DFT results

Task: estimate the PET-MAD-S 1.6 (machine-learned potential) result for InBP₂ (P4̄m2) (remark: without LO-TO splitting).
Answer: highest Γ-point phonon frequency 660 1/cm

Task: estimate the DFT (r2SCAN) result for ordered In₀.₅Ga₀.₂₅Al₀.₂₅N (Pm) (under biaxial strain of +3% in the (010) plane).
Answer: strain energy 24.07 meV per atom and half-trace of the in-plane stress tensor (compression negative) 9.658 GPa

Task: estimate the PET-MAD-S 1.6 (machine-learned potential) result for CoZnAsBr (R3m) (under biaxial strain of -2.4% in the (0001) plane).
Answer: strain energy 5.976 meV per atom and half-trace of the in-plane stress tensor (compression negative) -1.893 GPa

Q: What does DFT-PBEsol give for ordered Ge₀.₆₂₅Si₀.₃₇₅ (P3m1)?
A: The theoretical band gap is 0.19 eV.